L10 PdCu | DFT-LDA (remark: doubtful) | N(E) within ~0.4 eV of EF: 1.061 states/eV per atom
LuGa2Ge2 (I4/mmm, #139), lattice parameters set to LaGa2Ge2 values | HISS | calculated energy gap: 0.00 eV
In2Al3As2Sb3 (R3m), -1.5% biaxial strain in the (0001) plane | r²SCANh | calculated lowest direct bandgap: 1.140 eV
Y2Mn2CoRuGe4 (C222, #21) | r2SCAN meta-GGA | N(E) within ~0.2 eV of EF: 0.487 states/eV per atom | degree of spin polarisation around EF: -1.23 % | maximum local spin moment: 3.391 μ_B
NbB3 (R-3m, #166) | r2SCAN meta-GGA | N(E) within ~0.2 eV of EF: 0.390 states/eV per atom
HfNb2VC4 (I4/mmm) | PET-MAD-S 1.6 (machine-learned potential) | G_Hill: 170.1 GPa | isotropic Young's modulus in the Voigt–Reuss–Hill (VRH) scheme: 418.5 GPa | C11: 576.8 GPa | C12: 105.1 GPa | C13: 90.26 GPa | C33: 598.5 GPa
BiAlF6 (R-3, #148), lattice parameters set to BiGaF6 values | GGA-PBEsol | static εr: 8.3
BaCaSi4 (C2221) | GGA-PBEsol | longitudinal sound speed in the polycrystalline material: 5.421 km s⁻¹ | vt (polycrystal): 2.960 km s⁻¹ | Debye characteristic temperature from elastic data: 346.5 K